PBEsol run on karelianite (V2O3), +1.2% uniaxial strain along [0001] finished: magnetization M = 0.43 μB per atom
PBE run on NaCoF4 (Cmmm, #65), -0.5% biaxial strain in the (001) plane finished: magnetization M = 0.67 μB per atom